DFT results

Task: estimate the r2SCAN+rVV10//rev-vdW-DF2 result for the conversion of adsorbed MoO₂(CH₃)I and adsorbed hydrogen into adsorbed MoO₂I and adsorbed CH₄ on Mo(321) (remark: the same calculation in rev-vdW-DF2 missed its lab check; only an estimate, as no saddle converged).
Answer: ΔE‡ from the separately adsorbed reactants 1.50 eV

Task: estimate the rev-vdW-DF2 result for the conversion of adsorbed CCHCHCHCHC and adsorbed oxygen into adsorbed CCHCHCCHC and adsorbed OH on Ru(0001) (remark: this method missed its lab check).
Answer: ΔE‡ from the separately adsorbed reactants 1.56 eV